{"formula": "H diffusion along the coincidence interface of Ru(0001) with Ti(0001)", "case": "matched at 16:13 surface cells, rotated by 13.9°, Ti strained by 2.2% and 2.2%", "xc": "RPBE", "remark": "the same calculation in r2SCAN missed its lab check; an idealized interface; the defect probably lies lower away from the interface", "activation energy for migration of interstitial H along [2-1-10] [eV]": 0.43, "activation energy for migration of interstitial H along [01-10] [eV]": 0.43}
{"formula": "H diffusion along the coincidence interface of Mo(110) with N-terminated wurtzite AlN(000-1)", "case": "matched at 6:5 surface cells, rotated by 19.5°, AlN strained by 1.4% and -0.6%", "xc": "r²SCAN", "remark": "this method missed its lab check; an idealized interface", "activation energy for migration of interstitial H along [-111] [eV]": 0.71, "activation energy for migration of interstitial H along [1-12] [eV]": 0.71}
{"formula": "H diffusion along the coincidence interface of Rh(111) with two sheets of graphene", "case": "matched at 13:16 surface cells, rotated by 13.9°, graphene strained by -1.6% and -1.6%", "xc": "rev-vdW-DF2", "remark": "the same calculation in r2SCAN missed its lab check; an idealized interface", "activation energy for migration of interstitial H along [-101] [eV]": 0.17, "activation energy for migration of interstitial H along [1-21] [eV]": 0.17}
{"formula": "H diffusion in bulk Mo", "xc": "RPBE", "remark": "the same calculation in r2SCAN missed its lab check", "interstitial H migration barrier [eV]": 0.16}